Calculated properties

According to r2SCAN, a (001) slab of Eu2H5 (space group No. 141) has a surface formation energy of 0.66 J m⁻².
According to r2SCAN, a (010) slab of Mn5Al (space group No. 65) has a surface formation energy of 1.90 J m⁻².